Simulation summary

| Formula | Space group | System | Theory | Result |
|---|---|---|---|---|
| Fe₃Ni | R3̄m, #166 | transition: Curie | PBE linear response | Curie-Weiss temperature from linear response 1540 K; linear-response magnon bandwidth W 587 meV |
| BaP₁₂Rh₄ | Im3̄, #204 | - | DFT (PBE) | formation energy -0.66 eV per atom |
| FeMoN₂ | Cm, #8 | - | r2SCAN meta-GGA | mass per unit volume 7.65 g/cm³; signed distance to the hull of all other phases (positive above) 24 meV per atom; cohesive energy E_c 5.35 eV per atom; D(E_F) 0.12 per eV per atom |
| HRh₃Ti | Pm3̄m, #221 | - | r2SCAN meta-GGA | shear elastic modulus 143 GPa; elastic modulus (E) 361 GPa |